Simulation summary

r²SCAN+rVV10 run on Ca3SnS4 (space group R3m) finished: CBM effective mass = 0.27 m_0
r2SCAN run on YAgS2 (space group R-3m) finished: CBM effective mass = 1.15 m_0
r²SCAN+rVV10 run on Sr3Cd6Sb4P2 (space group C2/m) finished: CBM effective mass = 0.17 m_0
r²SCAN+D4 run on Ga4P3SCl (space group Pnma) finished: CBM effective mass = 0.76 m_0
PBE run on AlAsO4 (space group I41md) finished: CBM effective mass = 0.30 m_0
r2SCAN run on SrCu2GeSe4 (space group Ama2) finished: CBM effective mass = 0.57 m_0
r²SCAN+rVV10 run on ordered BiI0.75Br0.25 (space group Cm) finished: CBM effective mass = 0.23 m_0
r2SCAN run on Sr2ThMn2As4 (space group C2/m) finished: CBM effective mass = 0.41 m_0
r²SCAN+rVV10 run on ScNbIr2Bi2 (space group I-42d) finished: CBM effective mass = 0.51 m_0
r2SCAN run on CuGaSi2As4 (space group Pc) finished: CBM effective mass = 0.32 m_0
r2SCAN run on AuAlO2 (space group I-4m2) finished: CBM effective mass = 0.83 m_0
r2SCAN run on Li8SnO6 (space group Cm) finished: CBM effective mass = 0.63 m_0
r2SCAN run on ferroelectric LiNbO3 finished: CBM effective mass = 1.61 m_0
r²SCAN+rVV10 run on InGa2Se3 (space group C2/c) finished: CBM effective mass = 0.14 m_0
r2SCAN run on KSbS2 (space group C2/c) finished: CBM effective mass = 0.67 m_0
r²SCAN+rVV10 run on CsScCdPo3 (space group Cmcm) finished: CBM effective mass = 0.86 m_0
r²SCAN+rVV10 run on ZrCuSiAs-type LaZnAsO (space group P4/nmm) finished: CBM effective mass = 0.25 m_0
r2SCAN run on InCrHf2Se6 (space group R-3) finished: CBM effective mass = 0.58 m_0
r²SCAN+rVV10 run on rock-salt ScN (space group Fm-3m) finished: CBM effective mass = 0.24 m_0
r²SCAN+rVV10 run on CsCaI3 (space group P63/mmc) finished: CBM effective mass = 0.79 m_0
r2SCAN run on BaTeO3 (space group Pna21) finished: CBM effective mass = 1.00 m_0
r2SCAN run on TlSbS2 (space group C2/c) finished: CBM effective mass = 0.57 m_0
r²SCAN+rVV10 run on Tl2SrO2 (space group R-3m) finished: CBM effective mass = 0.28 m_0
r²SCAN+rVV10 run on LiFeS2 (space group I-42d) finished: CBM effective mass = 2.20 m_0